gallium nitride (GaN), Cu incorporated on the Ga sublattice (Cu_Ga), charge +1, spin 3/2, about C3v symmetry, nucleus: Ga with 4 N at 1.94 to 1.95 Å, 5.51 Å from the atom with the most spin, mean of 3 alike | r²SCAN on HSE06 geometries (remark: the isotropic part lacks core polarization; in a test radical the isotropic part was over 25% off the all-electron value) | isotropic hf interaction constant a of ⁶⁹Ga: -4.46 MHz | Ga-69 dipolar hyperfine constant A_dip (A∥ = A_iso + 2A_dip): 0.16 MHz